compound, space group, case, method, remark, electron work function [eV]
tetragonal HfZr₃Pd₂, "P4mm, No. 99", "(110) surface plane, 7.0 Å film", MS-PBEl, -, 3.62
trigonal Rh₅Co, "P3̄m1, No. 164", "(101̄0) surface plane, 6.9 Å film", r2SCAN, doubtful, 4.70
tetragonal Ba₂AgO₄, "I4/mmm, No. 139", "(001) surface plane, 12.9 Å film", HSE06, -, 3.67
UFe4Sn2, P42/mnm, "(100) surface, 3.5 Å film", PBEsol, -, 4.30
tetragonal CoPt₈, "I4/mmm, No. 139", "(100) surface plane, 4.1 Å film", PBEsol, -, 5.26
rhombohedral potassium hexafluoroplatinate(V), "R3̄, No. 148", "(112̄0) surface plane, 3.7 Å film", LDA, -, 8.12
tetragonal MoPtNi₂, "I4̄m2, No. 119", "(100) surface plane, 7.3 Å film", BEEF-vdW, -, 5.15
tetragonal CaMgIn, "P4/nmm, No. 129", "(100) surface plane, 13.4 Å film", WC, -, 2.66